First-principles data

Q: What does HSE06 give for Sn on Hf's site next to Sn on Hf's site in monoclinic HfO2 in P21/c (charge +1, spin 1/2, about C1 symmetry)?
A: The summed spin population Σρ(Hf) is -0.03 electrons, the summed spin population Σρ(O) is 1.04 electrons and the summed spin population Σρ(Sn) is -0.01 electrons.

Task: estimate the r2SCAN with semicore states result for an In atom (bonded to 6 O at 2.10 to 2.30 Å) in amorphous InZnO_x (In/Zn = 1/3) (no defects, quench #5) (remark: such values missed their lab check, which had only other elements; a learned potential made the glass).
Answer: QCC C_Q for In-115 148 MHz